Formula & System & Method & Remark & Result \\
\hline
the gas-phase protolysis NbF5 + HN(CH3)2 → Nb(N(CH3)2)F4 + HF & - & PW6B95-D3(BJ)//ωB97X-D3(BJ) & the same calculation in ωB97M-V missed its lab check on transition metals' reaction enthalpies & enthalpy change from reactants to products at 298 K 37.6 kJ/mol \\
a 4-atom Ni cluster on bare monoclinic HfO2(-111) & lowest form found, unreacted with the surface & rev-vdW-DF2 & the same calculation in r2SCAN+rVV10 missed its lab check; the program warned about an electronic state & average energy per atom needed to remove all atoms of the cluster from the surface to vacuum as free atoms 3.30 eV \\
bare, unpassivated (100) MgO & C atom (bonded to H and 2 C) of intact adsorbed acetylacetone (enol), adsorbed at a surface density of 0.71 × 10¹⁴ per cm² & r2SCAN ΔSCF on r2SCAN+rVV10 geometries & at best metastable, as a reacted form is lower; less sure, as electrons probably drifted into a level that the hole pulls down & C 1s binding energy (referenced to the vacuum level of the adsorbate-free surface, calibrated to one measured line) 289.98 eV \\
ring fragment cyclo[CH$_2$CH$_2$CH$_2$CHCH] bound to the Si-terminated (111) surface of C54-type TiSi$_2$ & - & optB88-vdW//rev-vdW-DF2 & the same calculation in rev-vdW-DF2 missed its lab check on binding energies & Gibbs free energy change on adsorption (harmonic) at 200 °C and 10 Pa 0.61 eV; Gibbs free energy change on adsorption (harmonic) at 300 °C and 10 Pa 0.88 eV; Gibbs free energy change on adsorption (harmonic) at 400 °C and 10 Pa 1.16 eV \\
amorphous gallium-zinc oxide (1:1 Ga:Zn) & O atom (bonded to 1 Ga and 3 Zn at 1.90 to 2.22 Å), defect-free, melt-quenched sample 1 & r²SCAN & such values missed their lab check; a learned potential made the glass & C_Q (e²qQ/h) of ¹⁷O -3.35 MHz; electric field gradient asymmetry parameter 0.34 \\
Si (elemental silicon) & substitutional S (S$_\text{Si}$), M$_{tot}$ = 1 μ_B at q = +1, M$_{tot}$ = 0 μ_B at q = 0 & DD-r2SCAN & such values missed their lab check & emission linewidth at 0 K for electron capture by the +1 charge state 0.06 eV; photoluminescence linewidth at 0 K for recombination of a valence-band hole with the defect in charge state 0 0.06 eV \\
wurtzite Al$_{0.67}$Sc$_{0.33}$N with Zn on 8.33% of the cation sites and O on 8.33% of the anion sites & fully relaxed, single Al$_{28}$Sc$_{16}$Zn$_4$N$_{44}$O$_4$ SQS & HSE06 & not checked against measurements & lattice parameter a 3.287 Å; c-axis length 4.948 Å \\
amorphous In-Ga-Zn oxide (In:Ga:Zn = 3:1:1) & O atom (bonded to 4 In; 2.82 Å from the defect) at an O vacancy (charge +2; the missing O was bonded to 3 In and 1 Ga; nearest metals Ga at 2.1 Å, In at 2.5 Å, In at 2.5 Å, In at 2.7 Å and In at 3.3 Å) & r²SCAN & such values missed their lab check; a learned potential made the glass & C_Q (e²qQ/h) of ¹⁷O 3.59 MHz; electric field gradient asymmetry parameter 0.77 \\